DFT results

Calculations on Cr₃Nb₂TaN₆ [P31m] with optB86b-vdW (remark: doubtful: it includes the strain energy of another functional's geometry) yield a ΔH_mix relative to NbCrN₂ (P3m1) and TaCrN₂ (P3m1) of -3.139 meV/atom.